Simulation summary

ZrYTe₂ [P-3m1], partner: Mg(0001), face: (0 0 1) by a learned potential, on a structure that it relaxed and DFT didn't -> work of adhesion to Mg(0001) from a machine-learning potential (structure relaxed with the potential, not with DFT) 1.71 J m-2